{"compound": "NbRu2Al", "space_group": "Fm-3m", "system": "+1.5% biaxial strain in the (001) plane, other dimensions held", "method": "GGA-PBEsol", "N(E) within ~0.2 eV of EF [states/eV per atom]": 0.076, "E_strain [meV atom⁻¹]": 11.38, "average of the two in-plane principal stresses (tension taken as positive) [GPa]": 8.200}
{"compound": "BaSrBi2O2S3", "space_group": "Cm, no. 8", "method": "r²SCAN", "average volume per atom [A^3/atom]": 24}
{"compound": "LaCoBN", "space_group": "P4/nmm, no. 129", "method": "mBEEF", "calculated energy band gap [eV]": 0.0}
{"compound": "Cd5S3Se2", "space_group": "Immm", "method": "HSE", "remark": "doubtful", "calculated energy band gap [eV]": 0.7}